Computed values

A two-dimensional structure of ScSb₃Se₂Te₄ was studied in DFT-r2SCAN (remark: doubtful), where its valence band maximum below the vacuum level equals 5.0 eV.
The (110) facet of thortveitite (scandium disilicate) (5.1 Å film) was studied in DFT (LDA), where its valence band maximum below the vacuum level equals 7.2 eV.
A sheet of Bi3SbTe6 (Cm) (1 layer) was studied in r2SCAN+D3(BJ) (remark: doubtful), where its valence band maximum below the vacuum level equals 5.5 eV.
Within HSE06@PBE, trigonal CaCd₂As₂(112̄0) (P3̄m1, #164) (8.9 Å film) is found to have a valence band maximum below the vacuum level of 4.6 eV.
Within PBE+D3(BJ), a sheet of ZrSn2Se6 (C2/m) (1 layer) is found to have a valence band maximum below the vacuum level of 5.8 eV.
A two-dimensional structure of triclinic BiInI₂Br₄ (P1, #1) (2 layers) was studied in rVV10, where its valence band maximum below the vacuum level equals 6.7 eV.
Within DFT (LDA), trigonal GaAlN₂(112̄0) (P3m1, #156) (9.5 Å film) is found to have a valence band maximum below the vacuum level of 6.1 eV.
tetragonal AlNO₄(100) (I4̄, #82) (4.6 Å film) was studied in r2SCAN+rVV10, where its valence band maximum below the vacuum level equals 8.0 eV.
monoclinic SnGe₂O₆(001) (C2/c, #15) (10.6 Å film) was studied in DFT-PBEsol, where its valence band maximum below the vacuum level equals 7.2 eV.
A two-dimensional structure of PVC₂ was studied in DFT (LDA) (remark: doubtful), where its valence band maximum below the vacuum level equals 6.5 eV.
Within DFT-PBE, the (100) surface of ZrHfSe4 (I-4m2) (10.5 Å film) is found to have a valence band maximum below the vacuum level of 5.7 eV.
A two-dimensional structure of monoclinic InGaSSe (Cm, #8) (1 layer) was studied in PBE0@PBE (remark: doubtful), where its valence band maximum below the vacuum level equals 6.8 eV.